Calculated properties

## SnSi4Ge5 [Cm, No. 8], uniaxial [001] strain of +2.4%, laterally clamped
GFN1-xTB (tight binding) results
remark: doubtful
average electron effective mass: 0.35 m_e

## TiSiC2 [P3m1, No. 156]
GGA-PBEsol results
remark: doubtful
average electron effective mass: 0.26 m_e

## Al3B3N5As [Amm2, No. 38]
GGA-PBEsol results
average electron effective mass: 0.39 m_e

## perovskite potassium trifluorozincate
GGA-PBEsol results
average electron effective mass: 0.44 m_e

## GaAlAs2 [Cm]
r2SCAN+D3(BJ) results
average electron effective mass: 0.14 m_e

## Sc2YLaO6 [R32, No. 155]
r²SCAN results
average electron effective mass: 0.93 m_e

## ZnCa3O4 [P-6m2, No. 187]
r²SCAN results
average electron effective mass: 0.41 m_e

## AlScLa2O6 [C2/m, No. 12], under biaxial strain of +3% in the (100) plane
r²SCAN results
average electron effective mass: 0.92 m_e

## NbTaLi2O6 [R3, No. 146]
DFT-LDA results
remark: doubtful
average electron effective mass: 1.16 m_e

## matlockite PbFCl
revPBE results
average electron effective mass: 0.43 m_e

## zincblende aluminium phosphide, under biaxial strain of +1.6% in the (111) plane
WC results
average electron effective mass: 0.33 m_e

## Al2GaIn2P5 [Cm, No. 8], (100) biaxial strain, ε∥ = +2.25%, ε⊥ = 0
GGA-PBEsol results
average electron effective mass: 0.11 m_e

## Bi4Ti3O12 [C2/m], at 8 GPa
GGA-PBE results
average electron effective mass: 0.61 m_e

## MoW3O12 [P4, No. 75], -2% uniaxial deformation along [001]
GGA-PBE results
remark: doubtful
average electron effective mass: 0.23 m_e

## Ge2SiN4 [P21/m, No. 11], (001) biaxial strain, ε∥ = +3%, ε⊥ = 0
GGA-PBE results
average electron effective mass: 0.28 m_e

## GaYP2 [P-4m2, No. 115]
GGA-PBE results
remark: doubtful: the gap is so narrow that the bands may be inverted
average electron effective mass: 0.39 m_e

## Ga5P2As2Sb [Cm, No. 8], under biaxial strain of -1% in the (001) plane
GGA-PBEsol results
average electron effective mass: 0.05 m_e

## NaCl-type rubidium bromide, under biaxial strain of +3% in the (110) plane
GGA-PBE results
average electron effective mass: 0.39 m_e

## scandium aluminate [Cm, No. 8], -2.4% uniaxial deformation along [100]
r²SCAN results
remark: doubtful
average electron effective mass: 1.70 m_e

## WTeMo2O12 [P4, No. 75], (100) biaxial strain, ε∥ = -2.25%, ε⊥ = 0
r²SCAN results
remark: doubtful
average electron effective mass: 0.26 m_e

## SnBaPCl [R3m, No. 160]
revTPSS results
average electron effective mass: 0.49 m_e

## Zr3TiO6S2 [Pm]
GGA-PBE results
remark: doubtful
average electron effective mass: 2.99 m_e

## AlInSb2 [P3m1, No. 156]
r²SCAN results
average electron effective mass: 0.08 m_e

## NbLiS3 [R3c, No. 161], under biaxial strain of -4.5% in the (0001) plane
r²SCAN results
remark: doubtful
average electron effective mass: 0.97 m_e

## Sn3Zn2O8 [C2/m, No. 12], P = 4.5 GPa
PBE+D3(BJ) results
average electron effective mass: 0.21 m_e

## NbBiSr2O6 [Pmm2, No. 25]
GGA-PBE results
average electron effective mass: 1.81 m_e

## HfTi3O8 [Pm], +1% biaxial strain in the (001) plane
SCAN results
average electron effective mass: 1.46 m_e

## GaTe, sheet
PBE+D4 results
average electron effective mass: 0.28 m_e

## In2GaBN4 [Pm, No. 6]
vdW-DF-cx results
average electron effective mass: 0.10 m_e

## SnGe2SiO8 [C2/m, No. 12]
DFT-LDA results
average electron effective mass: 0.28 m_e

## BaSrTi2O6 [Fm-3m]
BLYP results
average electron effective mass: 0.59 m_e

## InGaO3 [Cm], +3% biaxial strain in the (100) plane
GGA-PBE results
average electron effective mass: 0.17 m_e